interstitial H near the interface of SiO2 on 4H-SiC(1-100), 0.9 Å into the amorphous SiO2 from interface 1, bonded to 1 O at charge +1, bonded to 1 O at charge -1 by HISS (remark: one site in one model; shallow levels aren't counted; the H stays a proton, with its electrons on the stack's own atoms) => favoured charge state with the Fermi energy at the 4H-SiC VBM 1 e, stable defect charge in the n-type limit (E_F = E_CBM) of 4H-SiC -1 e